## In1 Ni1 O2 (C2/m)
r2SCAN results
cell volume per atom: 12.1 A^3/atom

## Fe3 Ga1 (Immm), +2% axial strain in the [010] direction
PBEsol results
DOS within ~0.2 eV of EF: 0.769 states/eV per atom
average Fermi velocity: 2.970 10⁵ m/s
spin polarization near the Fermi level: -21.50 %
max. atomic spin moment ms: 2.276 Bohr magnetons
strain energy per atom: 1.844 meV atom⁻¹
uniaxial tensile stress (negative in compression): 2.857 GPa
experiment: unstrained Fe3 Ga1 (Fm-3m): ordered moment 2.18 μB (for Fe, 298 K, site D)

## Ba3 Ca3 O18 Sr2 Ta4 (P-6)
LDA results
remark: doubtful: it includes the strain energy of another functional's geometry
formation enthalpy: -3.31 eV per atom

## As1 K2 Mg2 P1 (P4mm)
r2SCAN results
calculated density: 2.497 g cm⁻³
average nearest-neighbor distance ⟨dNN⟩: 2.915 Å
lattice parameter along the a axis: 4.494 Å
lattice constant c: 7.662 Å
mean distance between the potassium site and the 13 closest atoms: 3.601 Å

## As1 Bi1 Ca4 O1 (I4mm)
PBEsol results
C13: 25.10 GPa
C33: 85.09 GPa
C44: 31.56 GPa
ν (Hill average): 0.216
speed of sound (longitudinal, polycrystalline): 4.670 km/s
transverse wave speed cT in a polycrystalline solid: 2.812 km/s

## Cd1 Mg2 O4 Zn1 (P-4m2), -1% axial strain in the [001] direction
r2SCAN results
lowest zone-center optical phonon frequency (negative if imaginary): 80.04 cm-1
average electronic part of the relative permittivity: 3.695
zero-frequency electronic refractive index (directional average): 1.922

## Fe1 O3 V1 (R3)
WC results
total magnetic moment per atom: 0.23 μ_B/atom
experiment: Fe1 O3 V1 (phase not stated): saturation moment per atom 0.03 μB (4.2 K, at 11 kG, weak net moment, vibrating coil magnetometer)

## Pd2 Ti3 Zr1 (Amm2)
EAM (force field) results
bulk elastic modulus: 143 GPa

## Al1 Bi1 Fe1 La1 O6 (R3)
r2SCAN results
remark: not the ground state
total magnetic moment per atom: 0.50 μ_B/atom

## H6 Pd1 Rb2 (Fm-3m)
PBEsol+DMFT results
maximum PM-phase persistent d-shell moment: 0.000 Bohr magnetons
max. d-shell μ_inst: 0.836 Bohr magnetons

## Ag1 Cd1 Cu1 S2 Si1 Te2 (C2)
LAK results
remark: doubtful: it includes the strain energy of another functional's geometry
formation enthalpy: -0.42 eV per atom

## Re1 S3 Ta1 Te1 (P3m1)
rev-vdW-DF2 results
lowest zone-center optical phonon frequency (negative if imaginary): 20.60 cm-1

## Be1 Cd2 Se8 Zn5 (R3m)
PBEsol results
lowest zone-center optical phonon frequency (negative if imaginary): 21.83 cm-1

## Ba1 P2 Pd2 Sr1 (P-3m1)
PET-OMat-S (machine-learned potential) results
formation enthalpy: -0.97 eV per atom

## Cs3RbPd2H8 (P-4)
TPSS results
remark: doubtful: it includes the strain energy of another functional's geometry
enthalpy of mixing ΔH_mix from the P42/mnm end members Cs2PdH4 and Rb2PdH4: 1.957 meV atom⁻¹

## InGa2AlSb4 (I-42m)
SevenNet-0 (machine-learned potential) results
C44: 16.55 GPa
ν (Hill average): 0.341
Vickers hardness (empirical model): 2.182 GPa
speed of sound (longitudinal, polycrystalline): 3.452 km/s
transverse wave speed cT in a polycrystalline solid: 1.695 km/s
ΘD (elastic): 179.0 K